Q: What does DFT-r2SCAN give for Y₃Pt₇Au₂ in R-3m?
A: The ε2^inter(0.5 eV) is 80, the ε2^inter(0.75 eV) is 58, the ε2^inter(1 eV) is 44, the ε2^inter(1.25 eV) is 43, the ε2^inter(1.5 eV) is 33 and the ε2^inter(2 eV) is 22.